Simulation summary

mBJ predicts that a germanium substitutional on arsenic (Ge_As) in rhombohedral Al5P3AsSb [R3m, no. 160] (1 in every 4 substituted) (remark: doubtful: the moment doesn't fit the electron count, so bands are partly filled on this k-mesh) has a total spin moment per cell of 0.554 Bohr magnetons and a largest single-site spin moment (m_max) of 0.050 Bohr magnetons.
MS-PBEl gives a gallium substitutional on aluminum (Ga_Al) in orthorhombic ZnCrAlS4 [Imma, no. 74] (1 in every 4 substituted) a total spin moment per cell of 12 Bohr magnetons and a largest single-site spin moment (m_max) of 2.946 Bohr magnetons.
GGA-PBEsol gives a manganese substitutional on platinum (Mn_Pt) in pyrite PtN2 (25% Mn-doped) a total spin moment per cell of 3 Bohr magnetons and a largest single-site spin moment (m_max) of 2.805 Bohr magnetons.
HISS predicts that the neutral lithium interstitial (Li_i) in rhombohedral CeC3O6H3 [R3m, no. 160] (simulation box of 26 atoms) has a total spin moment per cell of 3 Bohr magnetons and a largest single-site spin moment (m_max) of 0.976 Bohr magnetons.